According to r2SCAN+U, Ca$_2$O$_8$V$_3$ (C2/m) has a free energy of adsorption ΔG$_{ads}$ of OH of -0.12 eV, an overpotential for water oxidation to O₂ of 1.69 V, a ΔG_O* − ΔG_OH* of 0.61 eV and an absolute difference between 1.6 eV and the free energy change of the OH-to-O step of 0.99 eV.

At the r²SCAN level, RuTa$_4$ (R-3m) shows a magnetization M of 0.00 μB/atom.

According to HSE, BeLiN (P2$_1$/c) has a calculated band gap of 3.90 eV.

At the a hydrogen-like model (on r2SCAN+rVV10's band mass) level, an Ag interstitial ($\mathrm{Ag_{i}}$) in AsS$_2$Sb$_2$ (C2/m) (remark: a hydrogen-like estimate) shows a donor ionisation energy (E$_C$ − E$_D$) of 0.00 eV and a depth ΔE of the deepest defect level from the closer of E$_c$ and E$_v$ of 0.00 eV.

According to r2SCAN+rVV10, Ba2Zr6BCl17 (I4/m) has a B$_0$ of 25 GPa.

At the PET-MAD level, the (0001) surface of MgTi3Ni4 (R-3m) shows a non-dissociative N$_2$ adsorption energy for structures optimised and evaluated with a machine-learning interatomic potential of -1.71 eV.

At the GGA-PBEsol level, NiSc (Pm-3m) shows a B$_0$ of 120 GPa.

At the r²SCAN level, the GeIr$_2$Y$_2$ (010) surface (C2/c) shows a surface energy of 1.39 J/m^2.

According to G0W0 with spin-orbit coupling, Al$_2$Se$_2$Te (I4$_1$md) has a calculated band gap of 4.01 eV.

At the r2SCAN+rVV10 level, Hg$_2$Ir$_2$O$_7$ (Fd-3m) shows a theoretical density of 11.32 g/cm3, a signed distance to the hull of all other phases (positive above) of -48 meV per atom, a cohesion energy of 4.09 eV atom⁻¹ and a Fermi-level density of states of 0.44 per eV per atom.

At the r²SCAN level, TiNb2B4 (Immm) shows a formation enthalpy of -0.95 eV atom⁻¹.

Experimentally, HfO2 (phase not stated) has a smallest direct gap of 5.9 eV. According to HSE, cotunnite HfO$_2$ has a calculated minimum direct energy gap of 4.98 eV.